When a two-dimensional structure of VGe<sub>2</sub>As (both in-plane lattice constants changed by -1%) is calculated with MACE-MPA-0 (machine-learned potential), the strain energy E<sub>s</sub> is 0.906 meV atom⁻¹ and the mean in-plane stress (σ<sub>xx</sub> + σ<sub>yy</sub>)/2 (negative in compression) is -0.448 N/m.